Simulation summary

isolated slab with 3 metal-atom layers built from bulk P21/c HfO2 in the (-111) orientation, each face losing 4 O per 44 Å² and gaining 2 F for every O lost | r2SCAN+rVV10 (remark: the same calculation in HSE06 missed its lab check; the k-mesh can miss a band edge) | average bulk-referenced IP of the two surfaces: 9.86 eV